Q: What does PBEsol give for Cd₃Pb₂Se₅ in Imm2?
A: The hole effective mass mh* harmonically averaged over directions is 0.837 m_0.

Q: What does r2SCAN give for ordered Mg₀.₅Hg₀.₅Te in Amm2?
A: The hole effective mass mh* harmonically averaged over directions is 0.194 m_0 and the ΔE vs. I4̄2d order is -2.518 meV per atom.

Q: What does TASK give for LaY₄AlO₉ in Cm (remark: doubtful)?
A: The hole effective mass mh* harmonically averaged over directions is 2.061 m_0.

Task: estimate the PBEsol+D3(BJ) result for C₂₂H₁₂S₂ in P2₁ (sheared by +4.5% between the [010] and [100] axes) (remark: doubtful: the cells may differ in a second way, such as a distortion that only some of them made, so their differences needn't come from the stated change).
Answer: hole effective mass mh* harmonically averaged over directions 1.572 m_0

Task: estimate the r2SCAN result for Li3SbS3 in R-3 (-1% biaxial strain in the (0001) plane).
Answer: hole effective mass mh* harmonically averaged over directions 0.796 m_0, elastic strain energy 1.033 meV per atom and mean in-plane normal stress in the tension-positive convention -0.722 GPa

Task: estimate the WC result for orthorhombic perovskite BaTiO₃.
Answer: hole effective mass mh* harmonically averaged over directions 1.164 m_0

Q: What does r2SCAN give for Mg2VO3 in Immm (remark: doubtful)?
A: The hole effective mass mh* harmonically averaged over directions is 3.189 m_0.

Task: estimate the PBEsol result for RbKTiCl₆ in I4̄ (lattice fixed to that of RbKZrCl₆) (remark: doubtful).
Answer: hole effective mass mh* harmonically averaged over directions 3.434 m_0

Q: What does vdW-DF2 give for GaSF in P3m1 (at p = 2 GPa)?
A: The hole effective mass mh* harmonically averaged over directions is 1.686 m_0.

Q: What does r2SCAN+D3(BJ) give for AgAu₃Bi₄O₈ in R3̄m?
A: The hole effective mass mh* harmonically averaged over directions is 1.048 m_0.

Task: estimate the r2SCAN+D3(BJ) result for ε-TeI₄.
Answer: hole effective mass mh* harmonically averaged over directions 1.485 m_0

Task: estimate the r2SCAN result for ordered BeCd₀.₅Zn₀.₅Se₂ in I4̄2m.
Answer: hole effective mass mh* harmonically averaged over directions 0.348 m_0

Q: What does r2SCAN give for ordered LiIn₀.₅Ga₀.₅Te₂ in I4̄2m?
A: The hole effective mass mh* harmonically averaged over directions is 0.381 m_0.

Q: What does r2SCAN+D3(BJ) give for Al₆Se₅S in P3m1 (+3% (0001) biaxial strain, out-of-plane dimension fixed)?
A: The hole effective mass mh* harmonically averaged over directions is 0.567 m_0, the elastic strain energy is 16.82 meV per atom and the mean in-plane normal stress in the tension-positive convention is 3.526 GPa.

Task: estimate the PBEsol result for Ba₃RhC₃N₃ in P6₃/m (at p = 4 GPa).
Answer: hole effective mass mh* harmonically averaged over directions 1.098 m_0

Task: estimate the optB88-vdW result for InGaMgO₄ in R3m ((0001)-plane biaxial strain: -0.8%) (remark: doubtful).
Answer: hole effective mass mh* harmonically averaged over directions 2.828 m_0